crystal	functional	result
F-43m SiC(110) on F-43m DyNiSb(110)	r²SCAN+rVV10	work of separation 2.63 J/m²; shortest distance across 2.02 Å; interface dipole 1.37 eV
GaAs0.6875P0.3125/GaAs0.5P0.5 interface, pseudomorphic on Al0.5Ga0.5P(001)	HSE06+SOC	electron barrier from the first layer into the second 0.000950 eV; hole barrier from the first layer into the second 0.139 eV; calculated first layer's gap 1.70 eV; calculated second layer's gap 1.84 eV